Within r2SCAN+rVV10, AuCs₃S₂ [R3̄c] is found to have an elastic constant C11 of 25.1 GPa, an elastic constant C12 of 16.0 GPa, an elastic constant C13 of 16.0 GPa, an elastic constant C33 of 30.0 GPa, an elastic constant C44 of 6.3 GPa and an elastic constant C14 of 0.5 GPa.
Within r2SCAN meta-GGA, CoCr₃B₃ [Cmcm] is found to have an elastic constant C44 of 212 GPa, an elastic constant C55 of 251 GPa and an elastic constant C66 of 228 GPa.